First-principles data

When Cu(OH)F (P212121) is calculated with r²SCAN, the calculated band gap is 1.17 eV.
We ran r²SCAN on AmCmO₃ (P3m1, trigonal) and found that its largest site-resolved magnetic moment is 6.29 μ_B, its Js is 0.00 T and its energetic preference for ferromagnetism over the lowest-lying alternative ordering is -14 meV per magnetic atom.
When LiIr(SO4)2 (C2/m) is calculated with r²SCAN, the cell volume per atom is 11.1 Å3/atom.
When RbTlBr3 (C2/m) is calculated with HSE, the calculated minimum direct energy gap is 2.41 eV.
When BiAuS₂ (R3̄m, rhombohedral) is calculated with r²SCAN+rVV10, the net magnetic moment μ is 0.00 Bohr magnetons per atom.
We ran HSE on Ba₃AsN (Pnma, orthorhombic) and found that its calculated minimum direct energy gap is 1.07 eV.
We ran GGA-PBE on LiY₂SbO₆ (P2₁/c, monoclinic) and found that its volumetric mass density is 5.43 g cm⁻³ and its energy of cohesion is 5.77 eV atom⁻¹.
When Cs3SbSe3 (P213) is calculated with HSEsol, the net magnetic moment μ is 0.00 Bohr magnetons per atom.
When perovskite rubidium trifluoromanganate (Pm3̄m, cubic) is calculated with PBEsol, on the structure from r²SCAN, the electronic dielectric constant calculated with PBEsol is 2.77. Experimentally, it has an electronic permittivity of 2.1 (300 K, infrared reflectivity).
We ran G₀W₀@r²SCAN on NbBr₄F (I4/m, tetragonal) and found that its smallest direct quasiparticle gap from G0W0 on top of r2SCAN is 3.02 eV and its energy of the minimum direct gap above Eg in r²SCAN-based G₀W₀ is 0.08 eV.
When RbEuGdF₆ (P3̄, trigonal) is calculated with GGA-PBE, the net magnetic moment μ is 0.00 Bohr magnetons per atom.
When YMgSi (Pnma) is calculated with GGA-PBE, the E_form is -0.56 eV atom⁻¹.
We ran r²SCAN+U on Ac₂NiMnO₆ (P3̄m1, trigonal) and found that its E_form is -2.81 eV atom⁻¹.
We ran r²SCAN on cubic perovskite lead manganite and found that its largest site-resolved magnetic moment is 2.38 μ_B, its Js is 0.00 T and its energetic preference for ferromagnetism over the lowest-lying alternative ordering is -47 meV per magnetic atom.
When SnGeSeS (R3m, rhombohedral) is calculated with r²SCAN+rVV10, the E_form is -0.30 eV atom⁻¹.
We ran r²SCAN on YAuGe (P6̄m2, hexagonal) and found that its net magnetic moment μ is 0.00 Bohr magnetons per atom.